ordered PbHf0.5Zr0.5O3 (#123), at a pressure of 6 GPa
functional: DFT (PBEsol)
average volume per atom: 13.6 A^3/atom

PdNiAg2 (Pmmm)
functional: DFT (PBEsol)
total magnetic moment per atom: 0.11 μB/atom

CoVB2 (#119), at a pressure of 2.5 GPa
functional: rev-vdW-DF2
density of states within about 0.2 eV of the Fermi energy: 0.490 states/eV per atom

MoSTe (#156), biaxially strained by +1% in the (0001) plane
functional: r2SCAN+rVV10
theoretical bandgap: 0.00 eV